Simulation summary

Al adatom on free-standing 1T-phase PtSe2 monolayer with a single Pt monovacancy, adatom arriving from the upper side, at its relaxed position
functional: r²SCAN+rVV10
remark: this method missed its lab check
height above the sheet's mid-plane: 2.81 Å

gas-phase reaction Ti(nPr)(NMe2)3 → Ti(NMe2)3 + nPr
functional: ωB97M(2)//PBE0-D3(BJ)
bond dissociation enthalpy at 298 K: 265.6 kJ/mol